rev-vdW-DF2 run on c-CH₂CHCHCHCHCH/Ru(101̄1) finished: q_Bader(ads) = -0.40 e, ΔΦ upon adsorption (1 adsorbate per 0.93 nm²) = -0.95 eV, wavenumber of the stiffest harmonic adsorbate mode = 3082 cm^-1
rev-vdW-DF2 run on 3-atom Ta nanocluster on the CH₃-capped Si(111) surface, one CH₃ per top Si atom, most favorable adsorption geometry found, cluster unreacted with the surface (remark: the same calculation in r2SCAN+rVV10 missed its lab check; may include a change of the surface itself; rests on an intact structure that is metastable against reacting with the surface) finished: −E_form per atom of the adsorbed cluster, relative to isolated adatoms (positive = stable) = 3.68 eV, adatom detachment energy (one atom, final state an isolated adatom) = 6.00 eV, formation energy per metal atom (reference: bulk metal) = 4.38 eV, mean adsorption energy per atom relative to free atoms (positive = exothermic) = 3.87 eV